Calculated properties

According to r²SCAN+U, SrV10O15 (space group Cmce) has a formation energy of -2.5 eV per atom. According to Meep, on r²SCAN, Zr2SnO2 (space group I4/mmm) has a wire-grid extinction ratio at 365 nm of 28.6 dB and a wire-grid transmittance at 365 nm of 65 %.